Q: What does PBEsol give for ZnNi2In (P63/mmc) (remark: without LO-TO splitting)?
A: The highest Γ-point phonon frequency is 251 cm-1.